Calculated properties

When a shorted capacitor of polar (Pca21) HfO2 (111) between Ag(111) electrodes (6 cation planes thick, fcc Ag strained to fit the film, abrupt single-domain model, polarization counted from cubic fluorite, at the interface that the polarization points away from) is calculated with r²SCAN+rVV10 (remark: not checked against measurements; the electrode is strained by up to 7.0%; an electrode reconstructed), the O(film)–Ag(electrode) contacts per unit interface area is 4.5 per nm², the smallest interatomic separation between film-side O and electrode-side Ag is 2.21 Å, the interatomic distance averaged over O(film)···Ag(electrode) contacts is 2.28 Å, the Hf(film)–Ag(electrode) contacts per unit interface area is 17.8 per nm², the smallest interatomic separation between film-side Hf and electrode-side Ag is 3.27 Å and the interatomic distance averaged over Hf(film)···Ag(electrode) contacts is 3.51 Å.